First-principles data

SnAu$_2$Li (space group Pmmn, No. 59) by isotropic Eliashberg theory in r2SCAN -> superconducting temperature by isotropic Eliashberg theory 0.7 K
Al$_2$PaYC$_3$ (space group Pmn2$_1$, No. 31) by DFT (r2SCAN) -> formation energy -0.48 eV/atom
ordered Mg$_{0.2}$Zn$_{0.8}$Ag (space group C222$_1$, No. 20) by DFT (r2SCAN) -> mean ε2 of the transitions between bands from 800 to 2500 nm 67.7, mean absorption of a small sphere in water from 700 to 1350 nm 2.7 μm² per μm³, mean absorption of a small sphere in water from 400 to 700 nm 10.1 μm² per μm³
Al$_2$CF$_2$ (space group P$\bar{3}$m1, No. 164) by the Wannier-Mott model (on r2SCAN's masses and permittivity) -> binding energy of the exciton by the Wannier-Mott model 0.312 eV, radius of the exciton by the Wannier-Mott model 6.8 Å
PtCs$_2$ (space group P6$_3$/mmc, No. 194) by DFT (r2SCAN) -> formation energy -0.08 eV/atom
HfSeS (space group F$\bar{4}$3m, No. 216) by r2SCAN+rVV10 -> formation energy -1.66 eV/atom
post-perovskite SnCaO$_3$ by DFT (r2SCAN) -> formation energy -2.47 eV/atom
Cd$_5$Li$_4$As$_5$ (space group R3m, No. 160) by DFT (r2SCAN) -> density 5.27 g/cm³, energy above competing phases 38 meV/atom, cohesive energy 2.35 eV/atom, states at Fermi level 0.21 per eV per atom
BaLi$_4$P$_2$ (space group R$\bar{3}$m, No. 166) by DFT (r2SCAN) -> ratio of the lattice thermal conductivity in r2SCAN at 300 K in the best direction to that in the worst 1.3, lattice thermal conductivity in r2SCAN at 300 K in the worst direction 2.61 W/(m K), mean width of the phonons, as a share of their frequency, at 300 K by the Boltzmann equation in r2SCAN 2.7 %, lattice thermal conductivity in its best direction at 300 K by the Boltzmann equation in r2SCAN 3.39 W/(m K), free path beyond which half of the heat is carried at 300 K by the Boltzmann equation in r2SCAN 25.9 nm, mean lattice thermal conductivity with one isotope of each element at 300 K by the Boltzmann equation in r2SCAN 3.17 W/(m K)
AgSb$_2$Se$_3$Cl (space group P2$_1$/m, No. 11) by r2SCAN+rVV10 -> density 6.00 g/cm³, energy above competing phases 0 meV/atom, cohesive energy 3.01 eV/atom
Cu$_4$RbSe$_3$ (space group P4/mmm, No. 123) by DFT (r2SCAN) -> density 5.94 g/cm³, energy above competing phases 12 meV/atom, cohesive energy 3.44 eV/atom, states at Fermi level 0.39 per eV per atom
WIn$_2$Ba$_3$O$_9$ (space group P$\bar{3}$m1, No. 164) by DFT (r2SCAN) (remark: without LO-TO splitting) -> highest zone-center phonon 824 cm-1